Simulation summary

| Crystal | System | Theory | Remark | Result |
|---|---|---|---|---|
| surface reaction CCHCHC(C)C(ads) → CCHCHCC(ads) + C(ads) on oxygen-covered Ir(211) (3.7 O atoms/nm²) | cell cross-section 1.09 nm^2 | r²SCAN+rVV10//rev-vdW-DF2 | the same calculation in rev-vdW-DF2 missed its lab check on clean surfaces' barriers; the layer rearranges into a higher form than its reference, and a lower one may exist | activation energy (E_a) relative to the adsorbed reactant state 1.43 eV; reverse reaction barrier with respect to separately adsorbed products 1.54 eV; E_TS(covered) − E_TS(clean), both relative to the gas phase 1.52 eV |
| (CH₃)₃CNH₂* → CH₃C(CH₂)(CH₃)NH₂* + H* on Rh(111) precovered with 6.0 Cl/nm² | cell cross-section 1.01 nm^2 | optB88-vdW//rev-vdW-DF2 | the same calculation in rev-vdW-DF2 missed its lab check on clean surfaces' barriers; the barrier may be too high, as the path starts above the reactants' lowest state | activation energy (E_a) relative to the adsorbed reactant state 0.88 eV; E_TS(covered) − E_TS(clean), both relative to the gas phase 0.24 eV |
| Ni(CH₃)Cl(ads) → NiCl(ads) + CH₃(ads) on NiAl(100) with Al termination | - | rev-vdW-DF2 | this method missed its lab check; the saddle has no imaginary mode on a rigid slab | activation energy (E_a) relative to the adsorbed reactant state 0.48 eV |
| reaction Ru(CH2CHCH2)2(cod)* → Ru(cyclo[CCH2CH2CHCHCH2CH2CH])(CH2CHCH2)2* + H* on Ru(0001) precovered with 7.5 CO per nm² | 1.59 nm² cell, cod: 1,5-cyclooctadiene | RPBE//rev-vdW-DF2 | the barrier may be too high, as the path starts above the reactants' lowest state; the reactant is unbound in this method, so this means little | activation energy (E_a) relative to the adsorbed reactant state 2.35 eV |
| the reaction N2H4* → 2 NH2* on Mo(321) precovered with 3.6 N(CH3)2 per nm² | 1.11 nm² cell | rev-vdW-DF2 | this method missed its lab check on clean surfaces' barriers | activation energy (E_a) relative to the adsorbed reactant state 0.41 eV; reverse reaction barrier with respect to separately adsorbed products 3.53 eV; E_TS(covered) − E_TS(clean), both relative to the gas phase 0.94 eV |